Calculated properties

## monoclinic Ag₂CrO₂(PO₄) (space group C2/m, #12)
r²SCAN+U results
formation energy per atom: -1.57 eV/atom

## hexagonal ThRhGa (space group P6̄2m, #189)
r²SCAN results
formation energy per atom: -0.95 eV/atom

## LiLaNpO5 (space group C2/c)
r²SCAN results
formation energy per atom: -3.16 eV/atom

## tetragonal MgMn₃Pd₁₂ (space group P4/mmm, #123)
r²SCAN results
formation energy per atom: -0.39 eV/atom

## tetragonal TaV₂Au₂ (space group I4/mmm, #139)
r²SCAN results
formation energy per atom: -0.13 eV/atom

## Cs2LiEuI6 (space group Fm-3m)
r²SCAN+rVV10 results
formation energy per atom: -1.57 eV/atom

## Sc8Rh (space group I4/mmm)
r²SCAN results
formation energy per atom: -0.14 eV/atom

## orthorhombic K₃LaO₃ (space group Imma, #74)
r²SCAN results
formation energy per atom: -2.09 eV/atom

## cubic YP₂O₇ (space group Pa3̄, #205)
r²SCAN results
formation energy per atom: -2.61 eV/atom

## Na2MgUTe4 (space group P2/m)
r²SCAN+rVV10 results
formation energy per atom: -1.08 eV/atom

## rhombohedral CaAg₈Te₆ (space group R3̄, #148)
r²SCAN+rVV10 results
formation energy per atom: -0.26 eV/atom

## orthorhombic Hf₂ZrNi₂AuZn₃ (space group Amm2, #38)
r²SCAN results
formation energy per atom: -0.46 eV/atom